{"compound": "bcc tantalum metal", "system": "(001) biaxial strain, ε∥ = +3%, ε⊥ = 0", "method": "optB88-vdW", "computed band gap Eg [eV]": 0.00, "expt.": "unstrained Ta (Im-3m): band gap 0 eV (a metal, no gap)"}